formula & case & functional & remark & result \\
\hline
a-GaZnO (Ga:Zn = 1:5) & Zn atom (bonded to 4 O; 3.67 Å from the defect) (the higher in coupling of 2 such) at an O vacancy (charge +2; the missing O was bonded to 2 Ga and 1 Zn; nearest metals Ga at 1.9 Å, Zn at 2.2 Å, Zn at 3.3 Å, Zn at 3.5 Å and Zn at 3.5 Å) & LAK on r²SCAN geometries & such values missed their lab check; a learned potential made the glass; includes a lasting rearrangement of the glass & quadrupole coupling C_Q of ⁶⁷Zn 20.0 MHz \\
amorphous In-Zn oxide (In:Zn = 1:3) & Zn atom (neighbours O at 1.92, 1.95 and 2.03 Å; H at 1.75 Å; nearest metal Zn at 2.96 Å; 1.75 Å from the defect) at an O vacancy holding one H (charge +1; as H on metal; the missing O was bonded to 4 Zn; nearest metals Zn at 1.9 Å, Zn at 2.0 Å, Zn at 2.1 Å, Zn at 2.7 Å and Zn at 3.4 Å) & r²SCAN & such values missed their lab check; a learned potential made the glass & quadrupole coupling C_Q of ⁶⁷Zn -20.0 MHz; field-gradient asymmetry η 0.23 \\
a-InZnO (In:Zn = 2:1) & Zn atom (bonded to 4 O at 1.92 to 2.07 Å), defect-free quenched configuration #8 & r²SCAN & such values missed their lab check; a learned potential made the glass & quadrupole coupling C_Q of ⁶⁷Zn 17.9 MHz; field-gradient asymmetry η 0.61 \\
In-Ga-Zn oxide (amorphous, 3:1:2 metal atomic ratio) & Zn atom (neighbours O at 1.90, 1.90 and 1.94 Å; H at 1.84 Å; nearest metal Ga at 2.92 Å; 1.84 Å from the defect) at an O vacancy holding two H (charge +2; as one H on metal and a hydroxyl; the missing O was bonded to 1 In and 2 Zn; nearest metals Zn at 1.9 Å, Zn at 2.0 Å, In at 2.1 Å, In at 3.3 Å and Ga at 3.4 Å) & HSE06 on r²SCAN geometries & such values missed their lab check; a learned potential made the glass; the sign means little, as η is near 1 & quadrupole coupling C_Q of ⁶⁷Zn 23.3 MHz; field-gradient asymmetry η 0.98 \\
In-Ga-Zn oxide (amorphous, 3:1:1 metal atomic ratio) & Zn atom (bonded to 4 O; 3.64 Å from the defect) at an O vacancy with one H 2.8 Å away (charge -1; as H on metal; the missing O was bonded to 3 In; the metals nearest to the vacant site are In at 1.6 Å, In at 1.8 Å, In at 2.3 Å, In at 3.2 Å and Ga at 3.6 Å) & HSE06 on r²SCAN geometries & such values missed their lab check; a learned potential made the glass; it may ionize in a larger cell; metals trap two of the electrons, and in HSE06 such forms are almost never as stable as charge +1 & quadrupole coupling C_Q of ⁶⁷Zn 24.4 MHz \\
In-Ga-Zn oxide (amorphous, 2:1:3 metal atomic ratio) & Zn atom (bonded to 4 O; 3.85 Å from the defect) at an O vacancy holding two H (charge +2; as one H on metal and a hydroxyl; the missing O was bonded to 1 Ga and 3 Zn; nearest metals Zn at 1.9 Å, Zn at 2.0 Å, Zn at 2.3 Å, Ga at 3.1 Å and Zn at 3.4 Å) & LAK on r²SCAN geometries & such values missed their lab check; a learned potential made the glass & quadrupole coupling C_Q of ⁶⁷Zn 31.6 MHz \\
amorphous In-Ga-Zn oxide (In:Ga:Zn = 5:1:6) & Zn atom (bonded to 4 O; 2.40 Å from the defect) at interstitial H (charge -1; as a hydroxyl; nearest metals Zn at 2.3 Å, Zn at 2.4 Å, Zn at 2.5 Å, In at 2.5 Å and Zn at 2.8 Å) & HSE06 on r²SCAN geometries & such values missed their lab check; a learned potential made the glass; it may ionize in a larger cell; metals trap two of the electrons, and in HSE06 such forms are almost never as stable as charge +1 & quadrupole coupling C_Q of ⁶⁷Zn 16.5 MHz \\
amorphous In-Ga-Zn oxide (In:Ga:Zn = 1:3:2) & Zn atom (bonded to 4 O and 1 H; to 4 O without the defect; 1.96 Å from the defect) at an O vacancy holding one H (charge -1; as H on metal; the missing O was bonded to 2 Ga and 2 Zn; nearest metals Ga at 1.8 Å, Zn at 2.2 Å, Ga at 2.4 Å, Zn at 3.3 Å and Ga at 3.6 Å) & r²SCAN & such values missed their lab check; a learned potential made the glass; metals trap two of the electrons, and in HSE06 such forms are almost never as stable as charge +1 & quadrupole coupling C_Q of ⁶⁷Zn 39.7 MHz; field-gradient asymmetry η 0.61 \\
a-InZnO (In:Zn = 1:5) & Zn atom (bonded to 4 O; to 5 O without the defect; 3.05 Å from the defect) at interstitial H (charge +1; as a hydroxyl; nearest metals Zn at 2.2 Å, Zn at 2.4 Å, Zn at 2.6 Å, Zn at 2.7 Å and In at 2.8 Å) & HSE06 on r²SCAN geometries & such values missed their lab check; a learned potential made the glass; the sign means little, as η is near 1 & quadrupole coupling C_Q of ⁶⁷Zn -17.2 MHz \\
amorphous InGaZnO4 of low density (5.53 g/cm³) & Zn atom (bonded to 4 O; 3.60 Å from the defect) at interstitial H (charge -1; as H on metal; nearest metals Ga at 1.5 Å, Ga at 2.7 Å, Ga at 2.8 Å, Ga at 3.2 Å and Zn at 3.3 Å) & HSE06 on r²SCAN geometries & such values missed their lab check; a learned potential made the glass; usually not the lowest form at this charge; includes a lasting rearrangement of the glass & quadrupole coupling C_Q of ⁶⁷Zn -11.9 MHz \\
In-Ga-Zn oxide (amorphous, 1:3:6 metal atomic ratio) & Zn atom (bonded to 4 O; 2.98 Å from the defect) (the higher in coupling of 2 such) at interstitial H (charge -1; as H on metal; nearest metals In at 1.8 Å, Zn at 1.9 Å, Zn at 2.5 Å, Zn at 3.0 Å and Zn at 3.0 Å) & r²SCAN & such values missed their lab check; a learned potential made the glass; usually not the lowest form at this charge & quadrupole coupling C_Q of ⁶⁷Zn 11.7 MHz; field-gradient asymmetry η 0.40 \\
In-Ga-Zn oxide (amorphous, 1:4:1 metal atomic ratio) & Zn atom (bonded to 4 O; 3.67 Å from the defect) at an O vacancy holding one H (charge -1; as H on metal; the missing O was bonded to 1 In, 1 Ga and 1 Zn; nearest metals Zn at 2.2 Å, Ga at 2.2 Å, In at 2.5 Å, Ga at 2.8 Å and Zn at 3.1 Å) & r²SCAN & such values missed their lab check; a learned potential made the glass; it may ionize in a larger cell; metals trap two of the electrons, and in HSE06 such forms are almost never as stable as charge +1 & quadrupole coupling C_Q of ⁶⁷Zn 23.9 MHz; field-gradient asymmetry η 0.89 \\
a-InZnO (In:Zn = 1:2) & Zn atom (bonded to 4 O at 1.95 to 1.96 Å), defect-free quenched configuration #3 & r²SCAN & such values missed their lab check; a learned potential made the glass & quadrupole coupling C_Q of ⁶⁷Zn 24.8 MHz; field-gradient asymmetry η 0.24 \\
a-GaZnO (Ga:Zn = 1:2) & Zn atom (bonded to 5 O; 3.58 Å from the defect) at an O vacancy holding one H (charge +1; as H on metal; the missing O was bonded to 1 Ga and 3 Zn; nearest metals Ga at 1.8 Å, Zn at 2.3 Å, Zn at 2.4 Å, Zn at 2.5 Å and Zn at 3.6 Å) & HSE06 on r²SCAN geometries & such values missed their lab check; a learned potential made the glass & quadrupole coupling C_Q of ⁶⁷Zn 13.8 MHz \\
amorphous Ga-Zn oxide (Ga:Zn = 2:1) & Zn atom (bonded to 4 O at 1.90 to 1.97 Å), defect-free, quenched sample 7 & HSE06 on r²SCAN geometries & such values missed their lab check; a learned potential made the glass & quadrupole coupling C_Q of ⁶⁷Zn 16.5 MHz \\
In-Ga-Zn oxide (amorphous, 3:2:1 metal atomic ratio) & Zn atom (neighbours O at 1.93, 1.97 and 2.03 Å; H at 1.64 Å; nearest metal Zn at 3.12 Å; 1.64 Å from the defect) at an O vacancy holding one H (charge +1; as H on metal; the missing O was bonded to 1 In, 1 Ga and 1 Zn; nearest metals Ga at 1.8 Å, Zn at 1.9 Å, In at 2.3 Å, Ga at 3.2 Å and Ga at 3.5 Å) & LAK on r²SCAN geometries & such values missed their lab check; a learned potential made the glass & quadrupole coupling C_Q of ⁶⁷Zn 18.9 MHz; field-gradient asymmetry η 0.75 \\